First-principles data

- tetragonal In4GaP5 (indium gallium phosphide) (space group I-4), (100) slab, 9.1 Å thin film: r2SCAN γ_surf 1.06 J/m²
- rhombohedral Mo-Co-Al compound Mo3Co3Al2 (space group R32), (10-10) slab, 4.0 Å thin film: SOGGA E_vac − EF 4.30 eV